hexagonal HfSiC2 in #186, +3% uniaxial strain along [11-20], other dimensions held by HSE06@PBE -> calculated bandgap 2.00 eV
monoclinic Sr2HfZrN4 in #12, +1.5% uniaxial strain along [100] by GLLB-SC -> calculated bandgap 1.68 eV